Calculated properties

BaPdZnAs$_2$ (C2/m), (001) biaxial strain, ε = +2.4%
functional: PW91
density of states within about 0.2 eV of the Fermi level: 0.485 states/eV per atom

Co$_2$NiSi$_6$ (I4/mmm)
functional: optB88-vdW
density of states within about 0.2 eV of the Fermi level: 0.272 states/eV per atom

C15 ScNi$_2$, (001) biaxial strain, ε = +1%
functional: WC
density of states within about 0.2 eV of the Fermi level: 0.725 states/eV per atom

SrZrCo$_4$Ge$_4$ (C2/m), (010) biaxial strain, ε = +1.5%
functional: GGA-PBEsol
density of states within about 0.2 eV of the Fermi level: 0.656 states/eV per atom
energy relative to the unstrained cell: 4.413 meV/atom
mean in-plane stress, positive in tension: 3.128 GPa

TaNbCN (P3m1), at 2.5 GPa
functional: WC
density of states within about 0.2 eV of the Fermi level: 0.392 states/eV per atom
mean Fermi velocity: 4.654 10⁵ m/s

PdVGeSi (Pm), using the PdNiGeSi cell parameters
functional: GGA-PBEsol
density of states within about 0.2 eV of the Fermi level: 0.602 states/eV per atom

1T-PtSe2 (P-3m1), +3% biaxial strain in the (0001) plane
functional: r2SCAN+rVV10
density of states within about 0.2 eV of the Fermi level: 0.212 states/eV per atom

SrBeTiPb$_2$ (P4/nmm), (001) biaxial strain, ε = +1.5%
functional: MS2
remark: doubtful
density of states within about 0.2 eV of the Fermi level: 0.510 states/eV per atom
largest spin moment on one atom: 1.282 μB

RuSi$_2$ (Fm$\bar{3}$m), using the NiSi$_2$ cell parameters
functional: DFT-LDA
density of states within about 0.2 eV of the Fermi level: 0.608 states/eV per atom
mean Fermi velocity: 6.355 10⁵ m/s

Ru$_3$NiCuAl$_3$ (Amm2)
functional: RPBE
density of states within about 0.2 eV of the Fermi level: 0.942 states/eV per atom

Zn$_5$Ge (R32)
functional: DFT-LDA
density of states within about 0.2 eV of the Fermi level: 0.226 states/eV per atom

Ti$_2$HgN$_2$ (P4mm), at 10 GPa
functional: r²SCAN
density of states within about 0.2 eV of the Fermi level: 0.382 states/eV per atom

SrEu$_3$O$_4$ (Pm$\bar{3}$m)
functional: GGA-PBE
remark: doubtful
density of states within about 0.2 eV of the Fermi level: 0.564 states/eV per atom
spin polarisation near the Fermi level: 85.20 %

Ti5Al2C3 (R-3m), -1% biaxial strain in the (0001) plane
functional: DFT-LDA
density of states within about 0.2 eV of the Fermi level: 0.347 states/eV per atom

PtIr$_2$Al$_6$ (Pmmm), (001) biaxial strain, ε = +1%
functional: PW91
density of states within about 0.2 eV of the Fermi level: 0.407 states/eV per atom

Ta$_2$Se$_5$ (I4/mmm)
functional: GGA-PBE
density of states within about 0.2 eV of the Fermi level: 0.512 states/eV per atom
energy relative to the Cmmm structure: 111.3 meV/atom

TaWS$_2$Se$_2$ (P3m1), (0001) biaxial strain, ε = -3%
functional: GGA-PBE
density of states within about 0.2 eV of the Fermi level: 0.453 states/eV per atom

Nb (Im$\bar{3}$m)
functional: DFT-LDA
density of states within about 0.2 eV of the Fermi level: 1.555 states/eV per atom
mean Fermi velocity: 5.506 10⁵ m/s

KTiPI (R3m)
functional: r²SCAN
density of states within about 0.2 eV of the Fermi level: 0.376 states/eV per atom
mean Fermi velocity: 1.311 10⁵ m/s
spin polarisation near the Fermi level: 99.95 %
largest spin moment on one atom: 0.769 μB

Pb$_3$GeSn$_2$ (P3m1), at 4 GPa
functional: WC
density of states within about 0.2 eV of the Fermi level: 0.163 states/eV per atom

cubic perovskite SrNbO$_3$ (Pm$\bar{3}$m)
functional: revTPSS
remark: doubtful
density of states within about 0.2 eV of the Fermi level: 0.235 states/eV per atom

LiHgB$_2$C$_2$ (P$\bar{3}$m1)
functional: PBE+D4
density of states within about 0.2 eV of the Fermi level: 0.236 states/eV per atom

Ru$_6$GeSi (P4/mmm)
functional: r2SCAN+rVV10
density of states within about 0.2 eV of the Fermi level: 1.123 states/eV per atom
spin polarisation near the Fermi level: -14.40 %
largest spin moment on one atom: 1.030 μB

CuAuO$_2$ (P$\bar{3}$m1)
functional: r²SCAN
density of states within about 0.2 eV of the Fermi level: 0.913 states/eV per atom
mean Fermi velocity: 2.179 10⁵ m/s

rock-salt TiN (Fm-3m), +1.5% shear strain between [001] and [110]
functional: GGA-PBE
density of states within about 0.2 eV of the Fermi level: 0.426 states/eV per atom
mean Fermi velocity: 6.967 10⁵ m/s
energy relative to the unstrained cell: 1.099 meV/atom
shear stress: 2.461 GPa

HfTiVN$_3$ (P3m1), (10$\bar{1}$0) biaxial strain, ε = -0.8%
functional: MS2
density of states within about 0.2 eV of the Fermi level: 0.480 states/eV per atom

Mg$_2$Ni (I4/mcm)
functional: LDA (VWN)
remark: doubtful
density of states within about 0.2 eV of the Fermi level: 0.341 states/eV per atom

1T-NiTe$_2$ (P$\bar{3}$m1), (10$\bar{1}$0) biaxial strain, ε = -1.5%
functional: DFT-LDA
density of states within about 0.2 eV of the Fermi level: 0.525 states/eV per atom
mean Fermi velocity: 6.252 10⁵ m/s
energy relative to the unstrained cell: 3.835 meV/atom
mean in-plane stress, positive in tension: -1.966 GPa

hcp Ru (P63/mmc), at 6 GPa
functional: WC
density of states within about 0.2 eV of the Fermi level: 0.762 states/eV per atom
mean Fermi velocity: 7.061 10⁵ m/s

BaAl2PbO6 (P4/mmm)
functional: r²SCAN
density of states within about 0.2 eV of the Fermi level: 0.465 states/eV per atom

Dy$_2$IrNi (Fm$\bar{3}$m)
functional: r²SCAN
density of states within about 0.2 eV of the Fermi level: 3.555 states/eV per atom
mean Fermi velocity: 0.998 10⁵ m/s
spin polarisation near the Fermi level: -86.54 %
largest spin moment on one atom: 4.767 μB

Ge, ultrathin sheet
functional: BLYP
density of states within about 0.2 eV of the Fermi level: 0.258 states/eV per atom